At the TASK on r2SCAN geometries level, R3m InGaZnO4 with Hf substituted for 4% of the In atoms (4.9×10²⁰ cm⁻³) (Ga and Zn each in their own layers, supercell of neutral dopants, lattice constants from undoped r2SCAN, 3m dopant site, SOC not included) (remark: not checked against measurements; another form is close in energy, and other methods may prefer it) shows a mean energy of the Hf d level in the conduction band (above the valence band edge) of 5.74 eV, a bottom of the Hf d level in the conduction band (above the valence band edge) of 5.49 eV, a top of the Hf d level in the conduction band (above the valence band edge) of 6.21 eV, a filling of the Hf d level in the conduction band of 0.0 % and a share on Hf of the Hf d level in the conduction band of 36 %.